At the DFT-PBEsol level, an ordered Ta₀.₅Nb₀.₅Se₄(1 1 0) slab (space group P422) (16.7 Å slab) shows a surface energy of 0.18 J/m².